First-principles data

## Al<sub>2</sub>Ge<sub>2</sub>Se<sub>2</sub>S<sub>3</sub> (space group P3m1)
rev-vdW-DF2 results
density of states at the Fermi level: 0.014 states/eV per atom